Computed values

Q: What does HSE06 give for L12 Al3Zr [Pm-3m] (remark: not checked against measurements)?
A: The total Fermi surface area, summed over both spins is 31.2 Å⁻², the average Fermi velocity is 10.1 ×10⁵ m/s and the DOS at EF is 0.365 states/(eV atom).

Task: estimate the r²SCAN result for NiCuSb2 [P-3m1] (remark: not checked against measurements).
Answer: total Fermi surface area, summed over both spins 26.3 Å⁻², average Fermi velocity 9.20 ×10⁵ m/s and DOS at EF 0.348 states/(eV atom)

Task: estimate the PBEsol result for YCo2Si2 [I4/mmm] (remark: not checked against measurements).
Answer: total Fermi surface area, summed over both spins 22.2 Å⁻², average Fermi velocity 4.42 ×10⁵ m/s and DOS at EF 0.525 states/(eV atom)

Task: estimate the r²SCAN result for W2CoB2 [Immm] (remark: not checked against measurements).
Answer: total Fermi surface area, summed over both spins 29.0 Å⁻², average Fermi velocity 4.29 ×10⁵ m/s and DOS at EF 0.485 states/(eV atom)

Q: What does r²SCAN give for Ag (remark: not checked against measurements)?
A: The total Fermi surface area, summed over both spins is 35.9 Å⁻², the average Fermi velocity is 15.1 ×10⁵ m/s and the DOS at EF is 0.258 states/(eV atom).

Q: What does r2SCAN + SOC give for CrB-type ZrAl (remark: not checked against measurements)?
A: The total Fermi surface area, summed over both spins is 23.4 Å⁻², the average Fermi velocity is 5.34 ×10⁵ m/s and the DOS at EF is 0.585 states/(eV atom).

Task: estimate the r²SCAN result for Al5W [P6_322] (remark: not checked against measurements).
Answer: total Fermi surface area, summed over both spins 12.4 Å⁻², average Fermi velocity 8.21 ×10⁵ m/s and DOS at EF 0.153 states/(eV atom)

Q: What does RPBE give for LaRh3Si2 [P6/mmm] (remark: not checked against measurements; the lattice has imaginary phonons at 295 K in one or more functionals)?
A: The total Fermi surface area, summed over both spins is 17.1 Å⁻², the average Fermi velocity is 7.65 ×10⁵ m/s and the DOS at EF is 0.258 states/(eV atom).

Q: What does TASK give for Ta2Be [I4/mcm] (remark: not checked against measurements)?
A: The total Fermi surface area, summed over both spins is 24.9 Å⁻², the average Fermi velocity is 4.76 ×10⁵ m/s and the DOS at EF is 0.519 states/(eV atom).

Q: What does r²SCAN give for LiNi2Si [Fm-3m] (remark: not checked against measurements)?
A: The total Fermi surface area, summed over both spins is 48.5 Å⁻², the average Fermi velocity is 6.27 ×10⁵ m/s and the DOS at EF is 0.541 states/(eV atom).

Task: estimate the TASK result for D022 TaPd3 [I4/mmm] (remark: not checked against measurements).
Answer: total Fermi surface area, summed over both spins 20.5 Å⁻², average Fermi velocity 6.78 ×10⁵ m/s and DOS at EF 0.311 states/(eV atom)

Task: estimate the r2SCAN + SOC result for Ni2B [I4/mcm] (remark: not checked against measurements).
Answer: total Fermi surface area, summed over both spins 39.3 Å⁻², average Fermi velocity 4.03 ×10⁵ m/s and DOS at EF 0.571 states/(eV atom)

Task: estimate the TASK result for D022 Al3Ti [I4/mmm] (D022 structure) (remark: not checked against measurements).
Answer: total Fermi surface area, summed over both spins 21.3 Å⁻², average Fermi velocity 6.11 ×10⁵ m/s and DOS at EF 0.368 states/(eV atom)

Q: What does HSE06 give for Ti3AlC2 MAX phase (remark: not checked against measurements)?
A: The total Fermi surface area, summed over both spins is 15.2 Å⁻², the average Fermi velocity is 5.43 ×10⁵ m/s and the DOS at EF is 0.241 states/(eV atom).